First-principles data

formula & symmetry & case & theory & remark & result \\
\hline
Mg$_{5}$Pt$_{3}$ & I4/mcm, #140 & (101) surface, 11.7-Å-thick slab & HISS & doubtful & near-Fermi-level density of states (DOS, window half-width ≈ 0.2 eV) 0.345 states/eV per atom \\
Br$_{3}$CsIn & R$\bar{3}$, #148 & (10$\bar{1}$0) surface, 7.0-Å-thick slab & r2SCAN & - & calculated E$_{g}$ (direct) 1.746 eV \\
Ag$_{4}$Te$_{4}$Ti & I$\bar{4}$2m, #121 & - & LDA & - & calculated largest eigenvalue gap in the neighborhood of the Fermi level 0.923 eV; calculated energy gap between occupied and unoccupied states 0.923 eV \\
AgAl & Pmmn, #59 & (001) surface, 4.7-Å-thick slab & r2SCAN & - & workfunction 4.1 eV \\
O$_{6}$ScY$_{3}$ & R$\bar{3}$, #148 & Ga substituting for Sc (site 1 of 2), 1 in every 4 substituted & r2SCAN & - & unit cell dimension a 9.444 Å; lattice constant c 10.82 Å; mean distance between the dopant and its 6 nearest neighbours 2.018 Å; change in average atomic volume -1.266 % \\
CaO$_{8}$P$_{2}$Sr$_{2}$ & R$\bar{3}$m, #166 & As substituting for P, 1 in every 8 substituted & r2SCAN & - & calculated largest eigenvalue gap in the neighborhood of the Fermi level 6.068 eV; calculated energy gap between occupied and unoccupied states 6.068 eV \\
Mg4SnSb & P4/mmm & (101) surface, 15.7 Å film & PBEsol & - & surface energy 0.5 J/m² \\
CsHg$_{2}$Se$_{4}$Tl & I222, #23 & - & r2SCAN & - & median optical transition energy E$_{med}$ 4.450 eV \\